Calculated properties

crystal & symmetry & functional & g(E$_{F}$) [per eV per atom] \\
\hline
rhombohedral B$_{2}$O$_{6}$UYb & R$\bar{3}$ & r2SCAN+U & 0.92 \\
tetragonal CaRh$_{2}$Si$_{2}$Sr & P4mm & r2SCAN meta-GGA & 0.45 \\
orthorhombic B$_{2}$NbNi$_{4}$ & Cmmm & r2SCAN meta-GGA & 0.73 \\
monoclinic CoCuMnSe$_{3}$ & P2$_{1}$/m & r2SCAN+rVV10 & 0.32 \\